thortveitite-type scandium pyrosilicate, under an applied pressure of 7.5 GPa by r²SCANh -> calculated minimum direct band gap 6.398 eV
CsAlS2 [R-3m] by MACE-MPA-0 (machine-learned potential) -> enthalpy of formation -1.0 eV atom⁻¹